First-principles data

## YPt2Ge (Pnma), (001) surface, 8.3 Å film
HSE06 results
remark: doubtful: it includes the strain energy of another functional's geometry
surface energy σ: 1.42 J/m2

## CaLaZn (I4mm), (110) surface, 10.2 Å film
SevenNet-l3i5 (machine-learned potential) results
surface energy σ: 0.42 J/m2

## BaRu$_2$O$_6$ (P-31m), (11-20) facet, 10.6 Å slab
r²SCAN results
surface energy σ: 0.58 J/m2

## CsRbO$_2$Cl (Cm), (010) facet, 4.9 Å slab
MACE-MPA-0 (machine-learned potential) results
surface energy σ: 0.21 J/m2

## Mg3La2Zn3 (R3m), (11-20) surface, 12.5 Å film
r2SCAN+SOC results
remark: doubtful: it includes the strain energy of another functional's geometry
surface energy σ: 0.95 J/m2

## PdAuIn$_2$ (P4/mmm), (110) facet, 4.7 Å slab
LDA results
remark: doubtful: it includes the strain energy of another functional's geometry
surface energy σ: 0.96 J/m2

## IrRh$_2$Ni$_2$Al$_5$ (R3m), (11-20) facet, 4.2 Å slab
N12 results
remark: doubtful: it includes the strain energy of another functional's geometry
surface energy σ: 2.10 J/m2

## CsCl-type LaTl (Pm-3m), (110) surface, 5.5 Å film
LDA results
remark: doubtful: it includes the strain energy of another functional's geometry
surface energy σ: 0.89 J/m2

## Rh$_2$CoSb (I4/mmm), (100) facet, 7.9 Å slab
PET-OMat-S (machine-learned potential) results
surface energy σ: 1.57 J/m2

## CaIrNiP$_2$ (I-4m2), (100) facet, 7.9 Å slab
TM results
remark: doubtful: it includes the strain energy of another functional's geometry
surface energy σ: 1.30 J/m2

## Ba$_3$MgGe$_2$ (Ibam), (100) facet, 11.5 Å slab
HISS results
remark: doubtful: it includes the strain energy of another functional's geometry
surface energy σ: 0.70 J/m2

## In$_2$PSb (C2), (100) facet, 4.4 Å slab
PBEsol results
surface energy σ: 0.44 J/m2

## Fe$_3$Pt$_2$Ni (C2/m), (100) facet, 19.2 Å slab
r²SCAN results
surface energy σ: 1.53 J/m2

## MgNi4Ga3 (R-3m), (10-10) surface, 3.6 Å film
SevenNet-l3i5 (machine-learned potential) results
surface energy σ: 1.18 J/m2

## RbNaSe (P4/nmm), (100) facet, 4.8 Å slab
HSE06 results
surface energy σ: 0.26 J/m2

## Cs$_2$OsO$_2$F$_4$ (C2/m), (010) facet, 12.6 Å slab
PBEsol results
surface energy σ: 0.27 J/m2

## ordered In₀.₅Ga₀.₅AlO₃ (C2/c), (001) surface plane, d_slab = 7.8 Å
TM results
remark: doubtful: it includes the strain energy of another functional's geometry
surface energy σ: 1.49 J/m2

## Y$_5$Sc$_4$In$_4$ (I4/m), (101) facet, 4.4 Å slab
LDA results
remark: doubtful: it includes the strain energy of another functional's geometry
surface energy σ: 1.38 J/m2

## ScPdSi (P-6m2), (11-20) facet, 10.6 Å slab
r2SCAN+SOC results
remark: doubtful: the cells may differ in a second way, such as a distortion that only some of them made, so their differences needn't come from the stated change
surface energy σ: 1.67 J/m2

## Ba$_3$Ga$_2$Ge$_2$ (Immm), (010) facet, 5.0 Å slab
HSEsol results
remark: doubtful: it includes the strain energy of another functional's geometry
surface energy σ: 0.72 J/m2

## NiTaO4 (I41md), (110) surface, 11.6 Å film
LDA+U results
remark: doubtful: it includes the strain energy of another functional's geometry
surface energy σ: 1.22 J/m2

## MgZr$_3$Pt$_2$PdAl$_2$ (Amm2), (010) facet, 18.6 Å slab
r²SCAN results
surface energy σ: 2.13 J/m2

## CuAl$_2$Se$_4$ (I-42m), (101) facet, 19.1 Å slab
LDA results
remark: doubtful: it includes the strain energy of another functional's geometry
surface energy σ: 0.79 J/m2

## TaNbN (P21/m), (010) surface, 7.7 Å film
r²SCAN results
surface energy σ: 2.80 J/m2

## Sr2FeNbO6 (P21/c), (010) surface, 5.6 Å film
HISS results
remark: not the ground state; doubtful: it includes the strain energy of another functional's geometry
surface energy σ: 1.05 J/m2

## NiSe (P4$_2$/mnm), (101) facet, 9.3 Å slab
MS0 results
remark: doubtful: it includes the strain energy of another functional's geometry
surface energy σ: 0.54 J/m2

## Ti3Mo2 (R-3m), (0001) surface, 9.1 Å film
MACE-MPA-0 (machine-learned potential) results
surface energy σ: 2.08 J/m2

## Ta$_4$NbMo$_5$ (P4/mmm), (110) facet, 4.5 Å slab
r2SCAN+D3(BJ)-ATM+SOC results
remark: doubtful: it includes the strain energy of another functional's geometry
surface energy σ: 3.17 J/m2

## SrPd$_2$Al (P6$_3$/mmc), (10-10) facet, 7.5 Å slab
GAM results
remark: doubtful: it includes the strain energy of another functional's geometry
surface energy σ: 0.94 J/m2

## NiVO$_4$ (C2/c), (110) facet, 9.0 Å slab
PET-OMat-S (machine-learned potential) results
surface energy σ: 0.51 J/m2

## HfSnGe2O8 (Imm2), (100) surface, 9.8 Å film
LDA results
remark: doubtful: it includes the strain energy of another functional's geometry
surface energy σ: 1.23 J/m2

## ZnGePAs (Cc), (010) facet, 11.8 Å slab
HSE06 results
surface energy σ: 0.74 J/m2